compound; space group; functional; highest infrared-active longitudinal optical mode frequency [cm-1]
K2V3O8; P4bm; r²SCAN+U and HSE06; 1050